Simulation summary

* non-crystalline HfO2 with 6.7 surface OH groups per square nanometer, tetrakis(dimethylamido)hafnium adsorbed on a full inhibitor layer of pinacolborane (bound by HBpin + H* → BC6H12O2* + H2; 3.3 per nm²), 1.19 nm² of surface per supercell: ωB97M-V//r2SCAN+rVV10 (remark: not checked against measurements; one patch of a glass that a learned potential made) molecular adsorption energy (negative if bound) -0.77 eV
* bare Mo(110), reaction MoF6 → MoF4* + F* + F* at a full inhibitor layer of pyridine (bound by pyridine → C5H4N* + ½ H2; 4.6 per nm²), less one molecule per cell,, 1.54 nm² cell: rev-vdW-DF2//r2SCAN+rVV10 (remark: not checked against measurements; an unconfirmed saddle; the inhibitors move aside, over an unknown barrier) transition-state energy (relative to the separated reactants) -2.29 eV